Computed values

cluster of 5 Ta atoms on a 1L h-BN sheet, unreacted on the surface by r2SCAN+rVV10 (remark: this method missed its lab check) -> energy of the heaped or upright form less the flat-lying form -1.15 eV
a 4-atom Bi cluster on Si(111), with one H on each top Si atom, unreacted with the surface by r2SCAN+rVV10 (remark: this method missed its lab check; the flat form isn't level) -> energy of the heaped or upright form less the flat-lying form -1.48 eV
a 2-atom Ta cluster on bare α-Al2O3(0001), unreacted with the surface by HSE06+D3(BJ)//r2SCAN+rVV10 (remark: the same calculation in r2SCAN+rVV10 missed its lab check) -> energy of the heaped or upright form less the flat-lying form 0.61 eV
a 3-atom Cu cluster on bare monoclinic ZrO2(-111), unreacted with the surface by DFT-PBEsol (remark: the same calculation in r2SCAN+rVV10 missed its lab check) -> energy of the heaped or upright form less the flat-lying form 0.33 eV
2-atom iridium nucleus on the clean TiN(100) surface, unreacted on the surface by r2SCAN+rVV10 (remark: this method missed its lab check) -> energy of the heaped or upright form less the flat-lying form 1.18 eV
adsorbed gold cluster of 2 atoms on clean monoclinic HfO2(-111), unreacted on the surface by r2SCAN+rVV10 (remark: this method missed its lab check) -> energy of the heaped or upright form less the flat-lying form 0.79 eV
a 6-atom Ru cluster on monolayer MoS2, unreacted with the surface by DFT-PBEsol (remark: the same calculation in r2SCAN+rVV10 missed its lab check; its magnetic state differs between methods; the flat form isn't level) -> energy of the heaped or upright form less the flat-lying form -1.18 eV
Ta(110)-supported Ag4 cluster, unreacted on the surface by DFT-PBEsol (remark: the same calculation in r2SCAN+rVV10 missed its lab check) -> energy of the heaped or upright form less the flat-lying form 1.26 eV
a 5-atom Ir cluster on Ru(0001), unreacted with the surface by RPBE (remark: the same calculation in r2SCAN+rVV10 missed its lab check; a larger cell may hold a lower, longer shape) -> energy of the heaped or upright form less the flat-lying form 1.05 eV
W_6/θ-TaN(0001):NH (1 ML, on the next N sites), unreacted on the surface by r2SCAN+rVV10 (remark: this method missed its lab check; a larger cell may hold a lower, longer shape; rests on an intact structure that is metastable against reacting with the surface; the program warned about an electronic state; the slab's magnetism may be an artefact; an idealized termination) -> energy of the heaped or upright form less the flat-lying form -5.14 eV
4-atom copper nucleus on the clean AlN(10-10) surface, unreacted on the surface by rev-vdW-DF2 (remark: the same calculation in r2SCAN+rVV10 missed its lab check; the flat form isn't level) -> energy of the heaped or upright form less the flat-lying form 0.39 eV
Cu_4 on the (101) surface of α-cristobalite SiO2 bearing 4.9 Cl atoms per nm², unreacted on the surface by rev-vdW-DF2 (remark: the same calculation in r2SCAN+rVV10 missed its lab check; rests on an intact structure that is metastable against reacting with the surface; the flat form isn't level) -> energy of the heaped or upright form less the flat-lying form 0.12 eV